Computed values

Task: estimate the DFT (r2SCAN) result for PtRh4La2Sb3 [P-4m2].
Answer: theoretical Eg^SOC 0.00 eV

Q: What does DFT (r2SCAN) give for ZnPt4Y [F-43m]?
A: The theoretical Eg^SOC is 0.00 eV.

Task: estimate the hybrid DFT (HSE06) result for Nb9Te2S3 [P21/m].
Answer: theoretical Eg^SOC 0.00 eV

Task: estimate the DFT (r2SCAN) result for Cu2Sc5Sb [I4/mcm].
Answer: theoretical Eg^SOC 0.00 eV